Relaxed structures from a DFT study of a Ga dangling bond (backed by three As) near the interface of Al2O3 on In0.5Ga0.5As(110)

They can include metastable forms and reference structures, such as a clean host or a free molecule. Learned potentials proposed many of the starting structures, and made any amorphous part.

A reaction's end (Al60As54Ga30H5In24O90, charge -1), relaxed in r2SCAN:
263
Lattice="11.849 0 0 0 12.4576 0 0.4713 -0.3127 30.4117" pbc="T T T"
As 1.631 4.099 0.152
As 1.616 8.212 0.19
As 7.361 8.267 0.174
As 1.613 12.401 0.325
As 7.819 4.159 0.443
Ga 3.076 6.163 0.492
Ga 9.074 1.915 0.649
Ga 8.902 6.468 0.667
Ga 8.934 10.046 0.718
Ga 2.72 10.271 0.843
As 7.723 12.29 0.803
Ga 2.732 2.061 0.875
H 8.524 12.303 2.089
In 0.211 4.1 2.371
In 0.266 8.197 2.446
In 6.103 4.136 2.503
In 6.053 8.181 2.466
In 0.154 12.327 2.516
As 10.472 2.003 2.645
As 4.439 2.085 2.625
As 4.42 6.135 2.581
As 10.43 6.177 2.567
As 4.394 10.223 2.628
As 10.428 10.214 2.647
In 5.832 12.367 2.709
As 1.676 4.069 4.59
As 7.641 4.053 4.629
Ga 9.018 6.134 4.644
As 1.725 8.171 4.629
As 7.61 8.187 4.595
As 1.712 12.347 4.643
Ga 3.048 2.004 4.708
Ga 8.983 1.966 4.667
Ga 3.111 6.106 4.667
Ga 3.057 10.257 4.722
Ga 8.973 10.26 4.667
As 7.58 12.348 4.689
As 10.34 1.942 6.735
In 6.04 4.022 6.731
In 11.94 4.022 6.691
As 4.43 6.088 6.74
As 10.344 6.099 6.727
In 6.033 8.164 6.71
In 11.938 8.177 6.683
As 10.341 10.259 6.715
In 11.949 12.333 6.718
As 4.414 1.959 6.772
As 4.437 10.248 6.761
In 6.019 12.341 6.811
Ga 8.987 1.92 8.834
As 1.654 4.003 8.803
As 7.617 3.993 8.823
Ga 3.025 6.08 8.785
Ga 8.976 6.076 8.813
As 1.667 8.166 8.772
As 7.625 8.161 8.792
Ga 3.05 10.237 8.822
Ga 8.981 10.251 8.792
As 1.675 12.31 8.81
Ga 3.032 1.935 8.852
As 7.608 12.317 8.878
As 4.427 6.058 10.806
As 4.402 1.882 10.916
As 10.301 1.899 10.932
In 5.989 3.959 10.9
In 11.923 3.959 10.921
As 10.325 6.048 10.892
In 6.006 8.142 10.872
In 11.904 8.152 10.854
As 4.447 10.24 10.853
As 10.296 10.231 10.866
In 11.924 12.294 10.901
In 6.074 12.313 11.04
Ga 3.082 6.047 12.861
Ga 8.876 6.023 12.925
As 1.71 8.121 12.878
Ga 3.109 10.187 12.929
Ga 8.787 10.349 12.855
Ga 8.851 1.798 12.993
Ga 3.084 1.853 13.037
As 7.531 3.942 13.014
As 1.747 3.963 12.959
As 7.574 8.136 12.96
As 1.714 12.24 12.961
As 7.372 12.305 13.289
In 11.785 8.138 14.802
As 10.237 10.2 14.799
As 10.439 1.941 14.93
As 10.306 6.001 14.929
In 11.84 12.235 14.938
In 11.999 4.003 15.029
As 4.333 6.028 14.978
As 4.422 10.17 15.031
In 5.942 3.931 15.14
In 5.975 8.079 15.058
As 4.393 1.845 15.217
In 5.674 12.203 16.313
Ga 2.524 6.318 16.651
Ga 2.695 9.874 16.753
Ga 8.994 10.237 16.908
Ga 2.736 1.959 17.025
As 7.887 3.805 16.979
Ga 8.981 6 17.011
As 1.628 12.18 16.979
As 1.005 8.134 17.098
Ga 9.572 1.817 17.234
As 7.586 8.052 17.167
As 1.434 4.153 17.328
As 7.995 -0.057 17.583
H 4.732 11.777 17.801
O 3.537 6.664 18.237
H 3.423 9.439 18.219
H 7.201 3.831 18.332
O 10.402 9.961 18.28
O 10.735 2.809 18.454
O 9.953 5.535 18.831
O 3.373 1.508 18.9
O 10.559 0.464 19.053
O 4.978 4.133 19.095
Al 11.307 4.417 19.051
Al 11.062 11.329 19.177
Al 2.139 0.148 19.308
Al 3.865 8.019 19.345
Al 3.815 5.386 19.385
Al 7.08 8.476 19.609
O 5.283 9.104 19.55
Al 9.777 9.124 19.732
O 8.097 9.893 19.68
O 0.842 11.176 19.784
O 8.803 7.683 19.859
Al 11.182 1.82 19.952
Al 4.022 2.755 19.961
O 6.345 11.63 20.09
O 2.803 4.165 20.217
Al 9.015 6.052 20.241
O 3.263 11.308 20.231
O 1.129 1.382 20.273
Al 6.247 4.078 20.339
O 2.313 8.387 20.324
Al 4.934 10.673 20.292
O 5.943 2.358 20.385
O 0.718 5.743 20.421
O 4.564 6.655 20.396
O 7.358 5.433 20.506
Al 1.965 10.121 20.556
O 10.97 3.629 20.721
O 11.302 8.557 20.694
O 10.114 10.77 20.748
Al 8.151 11.272 20.697
Al 6.363 0.747 20.758
Al 0.826 7.431 20.881
O 8.089 0.603 21.116
O 6.753 7.989 21.388
Al 1.675 4.663 21.478
Al 5.915 6.405 21.538
O 10.705 1.24 21.702
O 3.571 2.202 21.659
Al 1.883 1.828 21.786
O 5.416 4.582 21.848
O 9.851 5.966 21.86
Al 11.22 9.992 21.961
O 5.28 0.475 22.071
O 5.02 10.241 22.084
Al 9.052 1.462 22.242
Al 10.253 4.241 22.226
O 1.233 9.996 22.163
O 7.802 10.546 22.36
O 1.166 3.243 22.517
Al 6.502 9.31 22.517
O 8.783 3.195 22.615
O 2.638 5.484 22.71
O 0.599 7.126 22.713
O 1.455 0.543 22.961
Al 4.847 2.025 22.978
Al 10.656 7.203 22.975
Al 11.508 0.463 23.059
O 5.197 6.655 23.126
O 10.451 8.93 23.181
Al 4.8 11.653 23.218
Al 4.34 5.082 23.303
O 11.072 11.285 23.294
O 8.969 0.486 23.722
O 11.164 4.426 23.716
Al 1.996 9.709 23.72
O 2.917 8.228 23.834
O 6.481 2.024 23.884
Al 1.984 6.669 23.904
Al 7.991 11.425 23.913
O 4.308 3.472 24.029
O 4.126 0.785 24.149
Al 7.636 3.354 24.107
O 3.243 10.941 24.13
O 6.174 8.786 24.157
O 6.293 11.737 24.186
Al 0.499 3.039 24.295
O 11.22 1.597 24.376
Al 4.559 7.7 24.378
Al 2.386 0.612 24.482
O 10.156 6.757 24.607
Al 10.743 10.083 24.589
O 6.956 4.804 24.65
O 3.636 6.072 24.898
O 0.726 9.73 24.916
O 8.886 10.323 24.947
O 2.096 2.286 24.959
Al 9.541 1.323 25.233
Al 6.042 0.726 25.258
Al 11.264 5.384 25.251
O 8.858 2.968 25.351
O 0.938 6.442 25.39
Al 3.727 2.845 25.565
O 12.119 3.887 25.857
Al 6.586 8.566 25.874
O 2.093 -0.151 26.038
O 7.742 0.534 25.97
Al 3.357 11.067 25.963
O 7.555 7.066 26.058
Al 9.307 7.081 26.14
O 4.853 8.231 26.103
O 5.038 1.848 26.333
Al 6.881 5.365 26.281
O 4.957 11.511 26.314
O 10.797 10.365 26.366
Al 3.814 5.661 26.627
O 3.024 4.038 26.733
O 10.23 5.697 26.754
O 2.55 9.757 26.823
Al 0.679 9.991 26.764
Al 9.008 10.148 26.774
O 10.119 1.46 26.884
O 7.164 9.867 26.916
O 5.405 5.495 27.076
Al 1.214 6.864 27.137
Al 9.013 3.096 27.154
Al 1.352 3.714 27.25
O 9.479 8.416 27.276
O 2.932 7.012 27.424
O 7.761 4.359 27.479
Al 3.774 8.61 27.499
O 12.177 8.321 27.581
Al 7.942 0.389 27.73
Al 5.785 10.777 27.692
Al 1.786 0.365 27.804
O 0.969 2.016 27.811
O 0.776 5.317 27.95
O 0.522 11.505 27.952
O 9.099 11.513 27.975
Al 4.981 1.258 28.081
O 6.305 -0.077 28.304
O 3.411 0.606 28.27
Al 11.113 1.9 28.251
O 8.069 2.039 28.275
O 10.431 3.552 28.316
Al 10.887 5.254 28.344
O 4.773 9.613 28.478
Al 10.689 8.29 28.617
Al 6.975 3.369 28.848
Al 10.748 11.519 28.785
O 5.451 2.626 29.009
O 10.53 6.643 29.349
O 10.718 0.746 29.506
O 10.599 9.848 29.488
H 4.613 5.856 29.752

A reaction's end (Al60As54Ga30H5In24O90, charge -1), relaxed in r2SCAN:
263
Lattice="11.849 0 0 0 12.4576 0 0.4713 -0.3127 30.4117" pbc="T T T"
As 1.639 4.107 0.142
As 1.622 8.216 0.181
As 7.362 8.269 0.171
As 1.62 12.407 0.316
As 7.822 4.159 0.438
Ga 3.085 6.169 0.483
Ga 9.077 1.916 0.645
Ga 8.903 6.469 0.661
Ga 8.936 10.045 0.716
Ga 2.73 10.276 0.827
As 7.728 12.291 0.795
Ga 2.741 2.07 0.86
H 8.528 12.304 2.081
In 0.219 4.106 2.36
In 0.274 8.201 2.438
In 6.11 4.141 2.498
In 6.056 8.188 2.461
In 0.163 12.332 2.508
As 10.481 2.008 2.637
As 4.446 2.091 2.613
As 4.427 6.14 2.575
As 10.436 6.182 2.557
As 4.399 10.229 2.618
As 10.437 10.219 2.639
In 5.837 12.373 2.695
As 1.685 4.076 4.58
As 7.652 4.059 4.62
Ga 9.026 6.141 4.633
As 1.734 8.177 4.622
As 7.619 8.194 4.586
As 1.72 12.353 4.637
Ga 3.057 2.01 4.695
Ga 8.994 1.972 4.66
Ga 3.12 6.112 4.66
Ga 3.066 10.264 4.713
Ga 8.983 10.265 4.658
As 7.593 12.354 4.67
As 10.352 1.95 6.731
In 6.053 4.029 6.722
In 11.948 4.032 6.678
As 4.444 6.095 6.731
As 10.353 6.108 6.715
In 6.042 8.173 6.699
In 11.951 8.183 6.678
As 10.353 10.265 6.706
In 0.111 12.339 6.714
As 4.425 1.967 6.756
As 4.446 10.257 6.754
In 6.029 12.347 6.783
Ga 3.034 1.947 8.827
Ga 9 1.936 8.831
As 1.666 4.017 8.786
As 7.633 4.007 8.814
Ga 3.047 6.088 8.778
Ga 8.996 6.09 8.806
As 1.683 8.168 8.765
As 7.635 8.167 8.781
Ga 3.059 10.24 8.819
Ga 8.994 10.251 8.781
As 1.685 12.317 8.807
As 7.627 12.326 8.846
As 4.437 6.066 10.808
As 10.335 10.234 10.841
As 4.388 1.92 10.899
As 10.334 1.915 10.922
In 6.006 3.972 10.889
In 11.944 3.986 10.908
As 10.343 6.068 10.883
In 6.024 8.147 10.863
In 11.947 8.157 10.866
As 4.432 10.22 10.871
In 5.994 12.318 10.916
In 11.958 12.304 10.918
Ga 8.877 10.253 12.85
Ga 8.909 6.02 12.926
Ga 3.091 6.064 12.871
As 1.732 8.145 12.905
Ga 3.081 1.897 13.032
Ga 8.942 1.893 13.01
As 1.737 3.989 12.958
As 7.539 3.96 13.01
As 7.582 8.119 12.958
Ga 3.149 10.206 13.008
As 1.743 12.257 12.973
As 7.525 12.315 13.025
In 11.817 8.146 14.844
As 10.262 10.208 14.826
As 10.323 6.008 14.931
As 10.464 1.912 14.983
In 12.002 3.997 15.049
As 4.34 6.064 14.981
In 11.909 12.221 14.983
In 5.953 3.981 15.149
In 5.975 8.125 15.061
As 4.413 10.198 15.137
As 4.426 1.876 15.158
In 6.143 12.269 15.323
Ga 2.508 6.297 16.656
Ga 8.946 10.222 16.902
Ga 2.77 1.893 17.022
As 7.9 3.782 16.985
Ga 8.991 5.984 17.012
As 1.727 12.125 16.987
As 1.015 8.111 17.132
As 7.581 8.031 17.168
Ga 2.944 9.739 17.224
Ga 9.579 1.739 17.301
As 1.475 4.108 17.317
As 7.824 -0.075 17.395
H 4.543 11.613 17.871
H 5.213 11.917 18.024
O 3.54 6.63 18.221
H 7.171 3.857 18.313
O 10.367 9.999 18.272
O 10.754 2.825 18.456
O 9.953 5.541 18.838
O 3.397 1.481 18.923
O 10.48 0.491 19.017
O 4.979 4.124 19.11
Al 11.322 4.438 19.074
Al 11.026 11.358 19.178
Al 2.116 0.154 19.318
Al 3.835 8.055 19.269
Al 3.826 5.393 19.396
Al 7.06 8.496 19.606
O 5.273 9.121 19.555
Al 9.763 9.134 19.717
O 8.085 9.916 19.671
O 0.805 11.198 19.791
Al 11.161 1.836 19.95
O 8.784 7.697 19.855
Al 4.017 2.757 19.968
O 6.32 11.618 20.119
O 2.801 4.171 20.22
Al 9 6.064 20.234
O 1.105 1.395 20.269
O 2.283 8.36 20.322
Al 4.903 10.656 20.346
O 3.241 11.327 20.277
O 5.946 2.361 20.423
Al 6.244 4.081 20.357
O 0.676 5.713 20.405
O 4.562 6.683 20.375
O 7.35 5.438 20.507
Al 1.944 10.106 20.514
O 10.938 3.621 20.731
O 11.279 8.561 20.68
Al 8.13 11.248 20.748
Al 6.345 0.741 20.776
O 10.095 10.784 20.752
Al 0.795 7.417 20.85
O 8.079 0.588 21.104
O 6.75 8.001 21.393
Al 1.665 4.663 21.475
Al 5.892 6.426 21.528
O 10.687 1.22 21.685
O 3.556 2.205 21.664
Al 1.87 1.83 21.784
O 5.4 4.601 21.85
O 9.831 5.971 21.858
Al 11.213 9.993 21.953
O 5.261 0.47 22.086
O 1.219 9.997 22.142
O 5.006 10.231 22.122
Al 9.037 1.456 22.234
Al 10.225 4.247 22.226
O 7.786 10.536 22.392
O 1.152 3.244 22.514
Al 6.489 9.297 22.542
O 8.763 3.188 22.612
O 2.623 5.488 22.707
O 0.577 7.115 22.692
O 1.441 0.546 22.958
Al 11.496 0.46 23.049
Al 4.83 2.028 22.98
Al 10.639 7.205 22.97
O 5.175 6.672 23.12
O 10.441 8.932 23.176
Al 4.779 11.654 23.237
Al 4.327 5.092 23.302
O 11.06 11.285 23.293
O 8.95 0.485 23.717
O 11.143 4.426 23.713
Al 1.978 9.716 23.702
O 2.897 8.235 23.838
O 6.466 2.027 23.886
Al 1.963 6.677 23.89
Al 7.972 11.429 23.94
O 4.296 3.478 24.027
Al 7.621 3.354 24.105
O 3.218 10.953 24.131
O 4.111 0.795 24.163
O 6.163 8.779 24.179
O 6.274 11.74 24.201
Al 0.483 3.042 24.287
O 11.203 1.599 24.362
Al 4.54 7.704 24.385
Al 2.369 0.609 24.483
O 6.944 4.806 24.65
O 10.14 6.76 24.604
Al 10.732 10.082 24.587
O 3.624 6.075 24.896
O 0.715 9.734 24.909
O 2.079 2.286 24.956
O 8.875 10.321 24.956
Al 9.532 1.326 25.224
Al 11.248 5.384 25.244
Al 6.03 0.738 25.258
O 8.843 2.967 25.348
O 0.922 6.443 25.38
Al 3.714 2.842 25.56
O 12.104 3.887 25.849
Al 6.568 8.557 25.894
O 2.076 -0.15 26.041
O 7.731 0.529 25.966
Al 3.334 11.064 25.966
O 7.54 7.06 26.07
Al 9.292 7.08 26.139
O 4.833 8.227 26.115
O 5.031 1.854 26.337
Al 6.868 5.36 26.283
O 4.933 11.5 26.322
O 10.786 10.36 26.367
Al 3.801 5.66 26.624
O 3.011 4.036 26.727
O 10.216 5.695 26.75
O 2.532 9.754 26.829
Al 0.667 9.988 26.761
Al 8.997 10.143 26.779
O 10.11 1.459 26.877
O 7.15 9.864 26.927
O 5.39 5.488 27.076
Al 1.2 6.86 27.127
Al 9.001 3.093 27.15
Al 1.34 3.711 27.239
O 9.466 8.412 27.278
O 2.916 7.007 27.424
O 7.748 4.353 27.48
Al 3.754 8.608 27.509
O 12.165 8.317 27.576
Al 7.928 0.383 27.726
Al 5.766 10.773 27.698
Al 1.774 0.366 27.807
O 0.958 2.018 27.808
O 0.763 5.313 27.941
O 0.511 11.505 27.952
O 9.089 11.512 27.975
Al 4.971 1.259 28.083
Al 11.102 1.899 28.243
O 6.292 -0.079 28.303
O 3.399 0.614 28.269
O 8.059 2.033 28.271
O 10.418 3.549 28.311
Al 10.876 5.251 28.337
O 4.756 9.61 28.491
Al 10.68 8.287 28.613
Al 10.738 11.518 28.782
Al 6.968 3.364 28.85
O 5.445 2.621 29.02
O 10.524 6.64 29.345
O 10.711 0.747 29.502
O 10.593 9.846 29.484
H 4.625 5.864 29.746

A reaction's end (Al60As54Ga30H5In24O90, charge -1), relaxed in HSE06:
263
Lattice="11.849 0 0 0 12.4576 0 0.4713 -0.3127 30.4117" pbc="T T T"
As 1.632 4.101 0.175
As 1.62 8.204 0.21
As 7.367 8.258 0.186
As 1.62 12.401 0.334
As 7.821 4.143 0.444
Ga 3.085 6.159 0.507
Ga 9.083 1.909 0.647
Ga 8.91 6.456 0.668
Ga 8.951 10.033 0.718
As 7.751 12.279 0.834
Ga 2.734 2.062 0.9
Ga 2.721 10.268 0.866
H 8.565 12.291 2.114
In 0.217 4.098 2.388
In 6.113 4.131 2.508
In 0.272 8.191 2.46
In 6.066 8.178 2.476
In 0.162 12.327 2.52
As 10.483 2.001 2.645
As 4.455 2.08 2.639
As 4.439 6.132 2.592
As 10.438 6.171 2.572
As 4.411 10.22 2.639
As 10.444 10.211 2.65
In 5.842 12.363 2.711
As 1.682 4.067 4.601
As 7.646 4.051 4.631
Ga 9.024 6.133 4.648
As 1.73 8.168 4.638
As 7.615 8.187 4.604
As 1.716 12.345 4.647
Ga 3.056 2.001 4.717
Ga 8.99 1.964 4.666
Ga 3.12 6.103 4.675
Ga 3.065 10.255 4.728
Ga 8.982 10.26 4.669
As 7.584 12.347 4.69
As 10.353 1.943 6.733
In 6.046 4.022 6.73
In 11.947 4.023 6.697
As 4.444 6.089 6.747
As 10.355 6.1 6.73
In 6.039 8.166 6.717
In 11.945 8.178 6.688
As 10.353 10.261 6.718
In 0.107 12.333 6.721
As 4.426 1.959 6.779
As 4.449 10.249 6.766
In 6.026 12.341 6.811
Ga 8.994 1.923 8.829
As 1.658 4.006 8.807
As 7.62 3.996 8.818
Ga 3.03 6.085 8.789
Ga 8.981 6.08 8.813
As 1.669 8.169 8.775
As 7.626 8.164 8.797
Ga 3.055 10.241 8.825
Ga 8.987 10.255 8.794
As 1.676 12.313 8.813
Ga 3.038 1.937 8.856
As 7.61 12.321 8.876
As 4.436 6.066 10.81
As 4.41 1.888 10.921
As 10.314 1.905 10.923
In 5.991 3.966 10.89
In 11.928 3.967 10.921
As 10.336 6.055 10.891
In 6.011 8.15 10.876
In 11.909 8.16 10.853
As 4.456 10.248 10.856
As 10.306 10.236 10.868
In 11.93 12.298 10.903
In 6.08 12.319 11.035
Ga 8.883 6.031 12.921
Ga 3.082 6.058 12.863
As 1.711 8.133 12.876
Ga 3.112 10.201 12.93
Ga 8.792 10.357 12.857
Ga 8.854 1.802 12.974
Ga 3.083 1.857 13.04
As 7.536 3.949 12.994
As 1.746 3.971 12.96
As 7.576 8.143 12.963
As 1.705 12.248 12.97
As 7.372 12.313 13.284
In 11.793 8.147 14.8
As 10.242 10.205 14.807
As 10.44 1.949 14.913
As 10.312 6.014 14.929
In 11.995 4.011 15.022
As 4.337 6.036 14.98
As 4.442 10.18 15.025
In 11.836 12.242 14.953
In 5.94 3.941 15.103
In 5.98 8.084 15.059
As 4.397 1.858 15.214
In 5.68 12.219 16.303
Ga 2.524 6.321 16.659
Ga 2.716 9.879 16.744
As 7.863 3.825 16.948
Ga 8.999 10.234 16.919
Ga 2.742 1.966 17.028
Ga 8.972 6.013 17.004
As 1.65 12.186 16.969
As 1.017 8.15 17.09
Ga 9.523 1.84 17.192
As 7.582 8.065 17.174
As 1.415 4.151 17.327
As 7.993 -0.057 17.587
H 4.713 11.802 17.775
O 3.533 6.661 18.247
H 3.434 9.443 18.227
H 7.141 3.843 18.279
O 10.397 9.948 18.298
O 10.694 2.779 18.44
O 9.93 5.523 18.824
O 3.364 1.514 18.904
Al 11.261 4.379 19.016
O 10.553 0.438 19.074
O 4.974 4.133 19.106
Al 11.057 11.313 19.196
Al 2.131 0.146 19.306
Al 3.861 8.02 19.348
Al 3.813 5.388 19.396
Al 7.074 8.477 19.619
O 5.278 9.105 19.563
Al 9.77 9.12 19.749
O 8.092 9.89 19.696
O 0.845 11.169 19.779
Al 11.17 1.804 19.944
O 8.796 7.679 19.86
Al 4.013 2.758 19.966
O 6.337 11.634 20.097
O 2.802 4.167 20.219
Al 9.008 6.049 20.241
O 3.261 11.306 20.232
O 1.12 1.378 20.271
O 2.312 8.391 20.327
Al 4.929 10.673 20.305
O 5.939 2.363 20.396
Al 6.234 4.082 20.356
O 0.736 5.763 20.446
O 4.565 6.659 20.396
O 7.353 5.428 20.511
Al 1.965 10.121 20.554
O 10.958 3.625 20.698
O 11.295 8.548 20.714
Al 8.141 11.273 20.705
Al 6.359 0.75 20.764
O 10.112 10.754 20.762
Al 0.832 7.439 20.901
O 8.081 0.601 21.125
O 6.749 7.991 21.397
Al 1.677 4.673 21.479
Al 5.908 6.41 21.542
O 10.699 1.249 21.704
O 3.561 2.202 21.659
Al 1.873 1.833 21.78
O 5.407 4.593 21.854
O 9.854 5.963 21.855
Al 11.221 9.983 21.972
O 5.272 0.479 22.073
O 5.019 10.248 22.095
Al 9.049 1.466 22.244
Al 10.26 4.239 22.214
O 1.233 9.992 22.162
O 7.793 10.55 22.37
O 1.159 3.248 22.507
Al 6.497 9.313 22.524
O 8.786 3.197 22.615
O 2.633 5.484 22.721
O 0.602 7.137 22.728
O 1.445 0.553 22.959
Al 4.838 2.028 22.974
Al 10.661 7.203 22.974
Al 11.5 0.466 23.056
O 5.188 6.656 23.127
O 10.455 8.929 23.197
Al 4.798 11.662 23.224
Al 4.331 5.087 23.305
O 11.077 11.286 23.294
O 8.971 0.489 23.72
O 11.166 4.426 23.705
Al 1.992 9.713 23.723
O 2.914 8.234 23.844
O 6.477 2.033 23.878
Al 1.985 6.673 23.909
Al 7.989 11.433 23.918
O 4.306 3.474 24.024
O 4.12 0.791 24.146
Al 7.638 3.355 24.106
O 3.231 10.955 24.127
O 6.17 8.78 24.16
O 6.292 11.749 24.188
Al 0.496 3.039 24.281
O 11.215 1.601 24.371
Al 4.555 7.7 24.379
Al 2.381 0.611 24.475
O 10.154 6.747 24.6
Al 10.746 10.09 24.594
O 6.959 4.799 24.655
O 3.632 6.075 24.897
O 0.727 9.743 24.919
O 8.895 10.34 24.949
O 2.092 2.286 24.95
Al 6.048 0.745 25.245
Al 9.54 1.332 25.226
Al 11.266 5.382 25.24
O 8.855 2.969 25.35
O 0.937 6.44 25.39
Al 3.723 2.84 25.554
O 12.12 3.887 25.841
Al 6.584 8.549 25.874
O 2.087 -0.146 26.033
O 7.74 0.543 25.96
Al 3.346 11.072 25.961
O 7.555 7.053 26.057
Al 9.305 7.07 26.13
O 4.853 8.217 26.1
O 5.03 1.842 26.323
Al 6.878 5.354 26.284
O 4.948 11.495 26.307
O 10.797 10.355 26.373
Al 3.812 5.66 26.623
O 3.022 4.035 26.721
O 10.231 5.69 26.741
O 2.548 9.757 26.819
Al 0.68 9.987 26.766
Al 9.007 10.14 26.769
O 10.116 1.46 26.876
O 7.165 9.854 26.905
O 5.399 5.488 27.07
Al 1.212 6.857 27.134
Al 9.007 3.087 27.152
Al 1.35 3.709 27.229
O 9.477 8.406 27.262
O 2.93 7.01 27.42
O 7.751 4.341 27.481
Al 3.773 8.608 27.487
O 12.179 8.315 27.579
Al 7.938 0.381 27.715
Al 5.783 10.764 27.675
Al 1.783 0.366 27.799
O 0.966 2.018 27.807
O 0.776 5.306 27.94
O 0.523 11.504 27.948
O 9.094 11.508 27.963
Al 4.976 1.239 28.067
Al 11.109 1.897 28.241
O 6.304 -0.091 28.287
O 3.406 0.593 28.264
O 8.075 2.024 28.275
O 10.427 3.548 28.306
Al 10.887 5.248 28.328
O 4.777 9.602 28.464
Al 10.685 8.283 28.602
Al 6.975 3.346 28.847
Al 10.743 11.514 28.767
O 5.457 2.599 28.998
O 10.528 6.635 29.332
O 10.714 0.741 29.491
O 10.591 9.842 29.471
H 4.621 5.852 29.76
